Simulation summary

r²SCAN+rVV10 gives the (110) surface of sodium triborate (NaB3O5) in Pna21 (remark: about 0.5 eV less on a face of like energy; a learned potential puts a cut that couldn't be used 0.20 J/m² lower) a semilocal ionisation energy of 7.64 eV and a semilocal electron affinity of 0.84 eV.